DFT results

Compound  System  Theory  B-Si distance at the transition state (a bond that the reaction forms) [Å]  Cl-Si distance at the transition state (a bond that the reaction forms) [Å]  B-Cl distance at the transition state (a bond that the reaction breaks) [Å]  Si-Si distance at the transition state (a bond that the reaction breaks) [Å]  Lower bound on the transition state's imaginary frequency [cm-1]
2×1-reconstructed Si(100) with both atoms of each dimer terminated by one H apiece  reaction BCl3 → BCl2* + Cl* (opening one of the surface's Si-Si bonds), 1.18 nm² cell  r2SCAN+rVV10  2.92  2.17  2.60  2.79  167